{"compound": "W(CO)₆ on Si(100)-(2×1) with each dimer atom capped by a single F", "system": "molecular adsorption, coverage 0.85 nm⁻²", "method": "r2SCAN+rVV10", "shortest nonbonded O···Si distance between adsorbate O and surface Si [Å]": 2.99, "largest-magnitude change in W-C bond length on adsorption (signed) [Å]": -0.046, "largest-magnitude change in C-O bond length on adsorption (signed) [Å]": 0.013}
{"compound": "α-Al₂O₃", "space_group": "R-3c", "system": "As(Al) defect, net magnetization 1 μB (q = -1), 0 μB (q = -2)", "method": "DD-r2SCAN", "remark": "such values missed their lab check", "reorganisation energy λ for q = -1, starting at the q = -2 equilibrium geometry [eV]": 1.79, "Huang–Rhys factor S for relaxation in charge state -1 from the geometry of charge state -2": 37, "accepting-mode phonon energy ħΩ for charge state -1, along the -1/-2 configuration coordinate [meV]": 41, "reorganisation energy λ for q = -2, starting at the q = -1 equilibrium geometry [eV]": 1.57, "Huang–Rhys factor S for relaxation in charge state -2 from the geometry of charge state -1": 34, "accepting-mode phonon energy ħΩ for charge state -2, along the -1/-2 configuration coordinate [meV]": 38}
{"compound": "amorphous In-Ga-Zn-O (In:Ga:Zn = 2:3:1)", "system": "O atom (bonded to 1 In, 2 Ga and 1 Zn; 2.79 Å from the defect) at an O vacancy (charge +2; the missing O was bonded to 1 In and 2 Ga; nearest metals Ga at 2.3 Å, Ga at 2.4 Å, In at 2.6 Å, Zn at 2.8 Å and Ga at 3.1 Å)", "method": "r²SCAN", "remark": "such values missed their lab check; a learned potential made the glass; includes a lasting rearrangement of the glass", "¹⁷O quadrupole coupling C_Q (eQV_zz/h) [MHz]": -1.96, "quadrupolar asymmetry": 0.77}
{"compound": "amorphous InGaZnO4 of low density (5.53 g/cm³)", "system": "O atom (neighbours Ga at 1.91 Å (which has 5 O), Zn at 1.97 Å (4 O), Zn at 2.13 Å (4 O), In at 2.15 Å (5 O)), defect-free, quenched sample 5, 1 eV broadening, energy scale calibrated to ZnO's measured peak", "method": "r2SCAN with half a core hole", "remark": "not checked against measurements; a learned potential made the glass", "O K-edge σ_abs at peak 1 of 2 [Mb]": 1.27, "O K-edge XANES peak height (absolute cross section, 2nd of 2 peaks) [Mb]": 1.25}
{"compound": "bare Pd(111) surface", "system": "surface Pd atom (bonded to 9 Pd, and to As of the adsorbate; level with the adsorbate-free surface's top heavy atom; one of 2 alike) beside reacted AsH3 (split into As (on Pd) and 3 × H (on Pd)), adsorbed at a surface density of 0.95 × 10¹⁴ per cm²", "method": "r2SCAN ΔSCF on r2SCAN+rVV10 geometries", "remark": "its lab check passed, but had no case like this; other products may be lower", "EB(Pd 3d5/2) (EF = 0, calibrated to one experimental line) [eV]": 335.83, "Pd 3d5/2 relative binding energy (substrate line set to zero) [eV]": 0.74, "Pd 3d5/2 initial-state shift vs. the substrate line [eV]": 0.34, "final-state relaxation term in BE(Pd 3d5/2) − BE(substrate Pd 3d5/2) [eV]": 0.40}
{"compound": "exchange reaction ReF₆(g) + Al(CH₃)₂Cl(g) → ReClF₅(g) + Al(CH₃)₂F(g)", "method": "ωB97M-V//ωB97X-D3(BJ)", "remark": "not checked against measurements; strong spin-orbit coupling is left out", "transition-state enthalpy at 298 K relative to the separated reactants, doublet path, step 1 of 2 [kJ mol⁻¹]": -1.0}
{"compound": "otherwise clean germanium (001)-(2×1) surface", "system": "reaction Ga(CH3)2* → GaCH3* + CH3* (decomposition of an adsorbed fragment; the group's CH3 moves to a surface Ge atom that is three or more bonds from its site, and its Ga atom bonds to a surface Ge atom that is bonded to its site) at neighbouring atoms of two dimers in one row (Ge-Ga(CH3)2 and Ge-CH3), cell cross-section 2.56 nm² parallel to the surface", "method": "rev-vdW-DF2//r2SCAN+rVV10", "remark": "not checked against measurements; the surface rearranged as it relaxed", "reaction energy, E(products) − E(reactants) [eV]": -0.34, "reaction energy to the product, at the best site found [eV]": -0.64}
{"compound": "α-cristobalite SiO2(101) with 4.9 single silanols per nm²", "system": "loss peak (mostly the O-H stretch of OH bonded to Hf; the higher in wavenumber of 2 such) in the infrared difference spectrum (after less before, reacting groups only, field normal to the surface, 20 cm-1 line width) of the step Hf-O-H* + TiCl4 → Hf-O-TiCl3* + HCl (earlier: HfCl4 binds at O-H and loses Cl as HCl, then H2O replaces the grafted group's Cl with OH, releasing HCl (three times)), 1.6 nm² cell", "method": "r2SCAN+rVV10", "remark": "not checked against measurements; the product may have lower forms", "integrated IR intensity of a single line as high as the loss peak, per cell [km/mol]": 100}
{"compound": "amorphous gallium-zinc oxide (2:1 Ga:Zn)", "system": "O atom (bonded to 1 Ga and 2 Zn; 3.44 Å from the defect) at an O vacancy (charge 0; the missing O was bonded to 2 Ga and 1 Zn; nearest metals Ga at 1.6 Å, Zn at 1.8 Å, Ga at 2.3 Å, Ga at 2.5 Å and Zn at 3.4 Å)", "method": "LAK on r2SCAN geometries", "remark": "such values missed their lab check; a learned potential made the glass", "¹⁷O quadrupole coupling C_Q (eQV_zz/h) [MHz]": 4.29}
{"compound": "pristine Al(111)", "system": "band of the rock of CH3 bonded to N (the 3rd highest in wavenumber of 4 such; 2 modes per cell) at the reacting site after the step SiMe3(NMe2) → SiMe3* + NMe2*, cell covering 1.1 square nanometres", "method": "PBEsol", "remark": "such values missed their lab check in r2SCAN+rVV10; the product may have lower forms", "intensity-weighted band centre (harmonic) [cm^-1]": 1035}
{"compound": "ordered Hf₀.₅Zr₀.₅O₂", "space_group": "Pc", "system": "La(Hf)–La(Zr), polar orthorhombic phase, Hf and Zr in alternate (001) planes, charge -1, spin 1/2, about C1 symmetry, nucleus: La with 8 O at 2.21 to 3.02 Å, part of the defect, 4.71 Å from the atom with the most spin", "method": "HSE06", "remark": "this charge is never the stable one; the defect's images may have set the spin's place", "∫(ρ↑ − ρ↓) dV over the atom's Voronoi cell [electrons]": 0.008, "Ns↑ − Ns↓ in the atom's PAW sphere [electrons]": 0.001, "spin-up minus spin-down p occupation in the atom's PAW sphere [electrons]": 0.006, "f-projected spin magnetization within the atom's PAW sphere [electrons]": 0.001}
{"compound": "gas-phase dissociative ionization e⁻ + Ni(OH)(dmamp) → Ni(dmamp)⁺ + OH + 2 e⁻", "system": "dmamp: 1-dimethylamino-2-methyl-2-propoxo", "method": "ωB97M-V//ωB97X-D3(BJ)", "remark": "not checked against measurements", "thermochemical reaction threshold ΔE(0 K) [eV]": 10.51}
{"compound": "Ta₂C", "space_group": "P-3m1", "system": "gallium diffusion via vacancies, substitutional on the Ta site, paired with V_Ta", "method": "RPBE on r2SCAN geometries", "remark": "the same calculation in r2SCAN missed its lab check", "diffusion activation energy at constant vacancy concentration [eV]": 2.77}
{"compound": "intermediate of the gas-phase ligand exchange Mo((CH3)3CN)2(N(CH3)2)2 + AlH3 → MoH((CH3)3CN)2(N(CH3)2) + AlH2(N(CH3)2)", "system": "total spin 0, having both the existing and the new bonds", "method": "r2SCAN-D4//ωB97X-D3(BJ)", "remark": "not checked against measurements", "enthalpy at 298 K with respect to the infinitely separated reactants [kJ mol⁻¹]": -148.3}
{"compound": "gaseous SnMeBr", "system": "name: bromo(methyl)tin", "method": "binary-encounter-Bethe (BEB) theory on G0W0 levels//ωB97X-D3(BJ)", "remark": "not checked against measurements", "incident electron energy at maximum ionization cross section [eV]": 57}
{"compound": "CaF₂", "space_group": "Fm-3m", "system": "Na(Ca)–Y(Ca), charge 0, atom: Na with 8 F at 2.37 to 2.52 Å, part of the defect", "method": "r²SCAN", "ground-state q_Bader(Na) [e]": 0.91}
{"compound": "amorphous In-Ga-Zn-O (In:Ga:Zn = 5:1:6)", "system": "O atom (neighbours Zn at 1.82 Å (which has 3 O), In at 2.09 Å (5 O), In at 2.10 Å (5 O)), quenched, defect-free, sample ID 5, 1 eV broadening applied, energy calibrant: measured ZnO peak", "method": "r2SCAN with half a core hole", "remark": "such values missed their lab check; a learned potential made the glass", "photon energy at which the O K-edge absorption cross section first reaches 0.25 Mb [eV]": 531.28, "O K-edge XAS centroid (528–548 eV) [eV]": 538.80, "O K-edge NEXAFS peak position (1st of 3) [eV]": 533.8, "absorption peak position E_peak at the O K edge (peak 2 of 3) [eV]": 538.6, "O K-edge XANES peak position (peak 3 of 3) [eV]": 543.8}
{"compound": "N(CH₃)₂(a) → CH₃NCH₂(a) + H(a) on the Al-terminated (100) face of NiAl", "method": "RPBE//rev-vdW-DF2", "remark": "the barrier may be too low, as DFT didn't follow the whole path", "activation energy from the adsorbed reactant [eV]": 0.82}
{"compound": "W", "space_group": "Pm-3n", "system": "phosphorus interstitial migration", "method": "RPBE + harmonic transition-state theory on rescaled r2SCAN geometries and vibrations", "remark": "not checked against measurements; most of the impurity would be trapped at vacancies, so a measured diffusivity would be lower", "log₁₀[D(100 °C)/(m² s⁻¹)]": -12.5, "log₁₀[D(400 °C)/(m² s⁻¹)]": -9.7, "log₁₀[D(800 °C)/(m² s⁻¹)]": -8.3, "Arrhenius activation energy Ea of diffusion at 400 °C [eV]": 0.48, "log₁₀ of the diffusivity prefactor in m²/s at 400 °C": -6.1}
{"compound": "MoO₂Cl₂ + H₂S → MoO(OH)(SH)Cl₂ (addition, gas phase)", "method": "transition-state theory with Eckart tunneling on r2SCAN-D4//ωB97X-D3(BJ)", "remark": "not checked against measurements; may be far slower at low pressure", "log10 of the bimolecular rate constant in cm³/(molecule·s) at 100 °C (high-pressure limit)": -22.8, "log10 of the bimolecular rate constant in cm³/(molecule·s) at 200 °C (high-pressure limit)": -21.0, "log10 of the bimolecular rate constant in cm³/(molecule·s) at 300 °C (high-pressure limit)": -19.7, "log10 of the bimolecular rate constant in cm³/(molecule·s) at 400 °C (high-pressure limit)": -18.8}
{"compound": "Co", "space_group": "Fm-3m", "system": "P bound to a monovacancy, FM", "method": "RPBE", "remark": "not checked against measurements", "log₁₀(N_vac/N_host) for a trapped P fraction of 0.5 at T = 100 °C": -47.7, "log₁₀(N_vac/N_host) for a trapped P fraction of 0.5 at T = 400 °C": -26.6, "log₁₀(N_vac/N_host) for a trapped P fraction of 0.5 at T = 800 °C": -16.8}
{"compound": "Cu", "space_group": "Fm-3m", "system": "adsorbed atomic Br on the (111) surface, unreconstructed, with the B step (close-packed, with a triangular microfacet), on the vicinal (332) surface with terraces 11.7 Å wide, one Br per 7.6 Å of step, with Br in the terrace's middle, bonded to 2 Cu of the terrace", "method": "PBEsol", "remark": "converged only to about 0.04 eV", "ΔΦ relative to the clean surface [eV]": 0.02}
{"compound": "the reaction Mo(CO)6* → Mo(CO)5* + CO* on Mo/N-terminated β-Mo2N(001)", "method": "RPBE//rev-vdW-DF2", "remark": "this method puts whole depositions too far uphill", "surface reaction energy ΔE, each adsorbate in its own cell [eV]": -1.34}
{"compound": "3C-SiC", "system": "B(C)–B(C), 3C polytype, charge -1, spin 1/2, about C2v symmetry, nucleus: C with 4 Si at 1.87 to 1.90 Å, 3.11 Å from the atom with the most spin, mean of 4 alike", "method": "DD-PBE0 on HSE06 geometries", "¹³C isotropic hyperfine parameter a_iso [MHz]": 1.54, "b(¹³C) (where A∥ = a + 2b) [MHz]": 1.09, "∫(ρ↑ − ρ↓) dV over the atom's Voronoi cell [electrons]": 0.009}